Computed values

The etch step *Ga + *OH + HI(g) → *Ga-I + H2O(g) (HI turning OH into H2O) on GaN(0001), with OH on three in four of the top Ga atoms and H2O on the rest (1.05 nm² cell) was studied in HSE06-D3(BJ)//r²SCAN+rVV10 (remark: not checked against measurements; the polar slab has an unscreened field; the surface is metastable, as it has a lower form), where its reaction energy from the separated reactants to the separated products equals -0.88 eV.
Within optB88-vdW//r²SCAN+rVV10, the reaction N-H* + WF6 → N-WF5* + HF at a full inhibitor layer of acetylacetone (enol) (bound by Hacac + NH2* → C5H7O2* + NH3; 3.4 per nm²), less one molecule per cell, on a-Si$_{3}$N$_{4}$ surface bearing 4.3 NH$_{2}$ groups and 4.3 NH groups per nm² (slab cell with a surface area of 1.16 nm²) (remark: not checked against measurements; its edge-sharing tetrahedra may be unusually reactive; one patch of a glass that a learned potential made; the slab has a lower form) is found to have an adsorbed-product state energy with respect to the isolated reactants of 0.97 eV and a reaction energy from the separated reactants to the separated products of 1.22 eV.
Within r²SCAN+rVV10//rev-vdW-DF2, the reaction Mo((CH3)3CN)2(N(CH3)2)* → Mo((CH3)3CN)(N(CH3)2)* + (CH3)3CN* on Mo(321) (remark: this method puts whole depositions too far uphill; a ligand is bound by another atom than usual) is found to have an energy change of the surface reaction, each species adsorbed on its own of -1.03 eV.
Within rev-vdW-DF2, NH$_{2}$N(ads) → NHN(ads) + H(ads) on the Ni(111) surface (remark: not checked against measurements) is found to have an energy change of the surface reaction, each species adsorbed on its own of 0.18 eV.
SiFI3* dissociation to SiFI2* + I* on Si-terminated IrSi(011) (cell axes ordered b < a < c) was studied in r²SCAN+rVV10//rev-vdW-DF2 (remark: not checked against measurements), where its energy change of the surface reaction, each species adsorbed on its own equals -2.16 eV.
The reaction GeH3* + H* → GeH2* + H2(g) (elimination from an adsorbed fragment; the group's H leaves with the other site's H) at two bonded surface atoms (Si-GeH3 and Si-H) on otherwise hydrogen-terminated Si(110) surface (lateral cell area of 1.25 nm²) was studied in rev-vdW-DF2//r²SCAN+rVV10 (remark: not checked against measurements; the path's product lies well above the lowest), where its E$_{rxn}$ to fully separated products equals 2.06 eV, its energy change of reaction up to the adsorbed products equals 1.98 eV and its energy of desorption of the gaseous product equals 0.08 eV.
Within r²SCAN on r²SCAN+rVV10 geometries, the reaction Zr-O + H2O → Zr-OH + H-O of one molecule with one Zr-O bond in amorphous ZrO$_{2}$ network (mean value for 3 representative bonds) (remark: the same calculation in r2SCAN+rVV10 missed its lab check on reaction energies; a learned potential made the glass; the search is unsure in glasses with a metal; at some sites the attacked bond doesn't fully break) is found to have an E(product) − E(empty glass) − E(free molecule) of 0.43 eV.
Within optB88-vdW//rev-vdW-DF2, C$_{2}$H$_{5}$* → CH$_{3}$* + CH$_{2}$* on the Ni/Si-terminated NiSi(010) surface (b < a < c) (remark: not checked against measurements) is found to have an energy change of the surface reaction, each species adsorbed on its own of -0.39 eV.
The reaction [C4H10N]* + MoO2Cl2 → Cl* + [C4H10N]MoO2Cl* at a full inhibitor layer of butylamine (bound by BuNH2 → C4H10N* + ½ H2; 5.6 per nm²) on bare TiN(100) surface (slab cell with a surface area of 1.78 nm²) was studied in optB88-vdW//r²SCAN+rVV10 (remark: not checked against measurements), where its adsorbed-product state energy with respect to the isolated reactants equals -3.25 eV and its reaction energy from the separated reactants to the separated products equals 0.45 eV.
The reaction Si-O + HCl → Si-Cl + H-O of one molecule with one Si-O bond in carbon-doped oxide (SiCOH) with one CH3 per Si (amorphous Si$_{22}$C$_{22}$O$_{33}$H$_{66}$ model) (attack on Si bonded to 3 O and 1 C, cleaving one typical 1.63 Å bond to O that bridges 2 Si at 133°) was studied in rev-vdW-DF2 on r²SCAN+rVV10 geometries (remark: the same calculation in r2SCAN+rVV10 missed its lab check on reaction energies; the glass is a bond-switching model), where its E(product) − E(empty glass) − E(free molecule) equals 0.31 eV.
Within r²SCAN on r²SCAN+rVV10 geometries, the reaction Si-CH3 + H2 → Si-H + CH4 of one molecule with one Si-CH3 bond in porous methylated silica glass (SiCOH) containing two CH3 groups per three Si (modeled by Si$_{27}$C$_{18}$O$_{45}$H$_{54}$) (lowest of all such bonds tested) (remark: the same calculation in r2SCAN+rVV10 missed its lab check on reaction energies; the glass is a bond-switching model) is found to have a net reaction energy (zero at infinitely separated molecule and glass, byproduct evolved as free gas, exothermic negative) of -0.23 eV.
the decomposition of surface-bound HCOOH to surface-bound HCOO and H on Rh(111) with 6.0 coadsorbed Cl atoms per nm² (lateral cell area: 1.01 nm²) was studied in r²SCAN+rVV10//rev-vdW-DF2 (remark: not checked against measurements; the slab's lower magnetic state isn't used), where its energy change of the surface reaction, each species adsorbed on its own equals -0.28 eV.
CH$_{2}$NC* dissociation into CH$_{2}$* and CN* on the Al/Co-terminated CoAl(110) surface was studied in RPBE//rev-vdW-DF2 (remark: not checked against measurements), where its energy change of the surface reaction, each species adsorbed on its own equals -0.07 eV.
Within rev-vdW-DF2, the surface step cyclo[CH$_{2}$CH$_{2}$CH$_{2}$CHCH]* → cyclo[CH$_{2}$CH$_{2}$CHCHCH]* + H* on the Ni-terminated δ-Ni$_{2}$Si(100) surface, axes b < a < c (remark: not checked against measurements) is found to have an energy change of the surface reaction, each species adsorbed on its own of 0.39 eV.
Within optB88-vdW//r²SCAN+rVV10, the reaction Hf(NMe2)4 → C8H23HfN4* + H* (by C-H scission; Hf(NMe2)4 = tetrakis(dimethylamido)hafnium) at a full inhibitor layer of butanethiol (bound by BuSH → C4H9S* + ½ H2; 5.6 per nm²), less one molecule per cell, on clean (110) surface of copper (slab cell with a surface area of 1.08 nm²) (remark: not checked against measurements; a product has no bond to the surface, and might desorb; the inhibitors move aside, over an unknown barrier) is found to have an adsorbed-product state energy with respect to the isolated reactants of 0.71 eV.
CH$_{3}$CH$_{2}$CH$_{2}$CH* → CH$_{3}$CH$_{2}$CH$_{2}$C* + H* on Co/Si-terminated CoSi(100) was studied in RPBE//rev-vdW-DF2 (remark: not checked against measurements), where its energy change of the surface reaction, each species adsorbed on its own equals 0.52 eV.